| compound | symmetry | case | functional | remark | result |
|---|---|---|---|---|---|
| alpha-Al2O3 | R-3c | Mg on Al's site next to Mg on Al's site, charge +1, spin 3/2, about C1 symmetry, nucleus: O with 2 Al at 1.83 to 1.97 Å and 2 Mg at 1.99 to 2.28 Å, with the most spin, mean of 2 alike | r2SCAN on HSE06 geometries | the ground state is unsure; in a test radical the isotropic part was over 25% off the all-electron value | isotropic ¹⁷O hyperfine constant A_iso -24.6 MHz; electron–nuclear dipolar coupling constant T for ¹⁷O (A∥ = A_iso + 2T) -31.1 MHz |
| baddeleyite-type HfO2 | - | W–Lu complex (WHf–LuHf), charge 0, spin 1/2, about C1 symmetry, nucleus: O with 1 W at 2.12 Å and 3 Hf at 2.17 to 2.27 Å, 2.12 Å from the atom with the most spin | r2SCAN on HSE06 geometries | in a test radical the isotropic part was over 25% off the all-electron value | isotropic ¹⁷O hyperfine constant A_iso -4.93 MHz; electron–nuclear dipolar coupling constant T for ¹⁷O (A∥ = A_iso + 2T) -4.99 MHz |
| ordered Hf0.5Zr0.5O2 | Pc, #7 | vacancy–Y complex (VO–YHf), polar orthorhombic phase, Hf and Zr in alternate (001) planes, charge 0, spin 1/2, on the O site with 2 Hf and 1 Zr at a mean 2.11 Å, about C1 symmetry, nucleus: O with 1 Hf at 2.00 Å, 1 Zr at 2.12 Å and 1 Y at 2.24 Å, 3.17 Å from the atom with the most spin | PBEsol on HSE06 geometries | - | isotropic ¹⁷O hyperfine constant A_iso -6.71 MHz; electron–nuclear dipolar coupling constant T for ¹⁷O (A∥ = A_iso + 2T) -1.73 MHz; electric quadrupole interaction constant eQV_zz/h of O-17 -1.09 MHz; ∫(ρ↑ − ρ↓) dV over the atom's Voronoi cell 0.029 electrons |
| monoclinic ZrO2 | - | O–Si complex (O_i–Si_Zr), charge -1, spin 1/2, about C1 symmetry, nucleus: O with 1 Si at 1.63 Å and 1 Zr at 2.26 Å, part of the defect and with the most spin | DD-PBE0 on HSE06 geometries | this charge is never the stable one | isotropic ¹⁷O hyperfine constant A_iso -87.7 MHz; electron–nuclear dipolar coupling constant T for ¹⁷O (A∥ = A_iso + 2T) -78.5 MHz; electric quadrupole interaction constant eQV_zz/h of O-17 -6.45 MHz; ∫(ρ↑ − ρ↓) dV over the atom's Voronoi cell 0.466 electrons |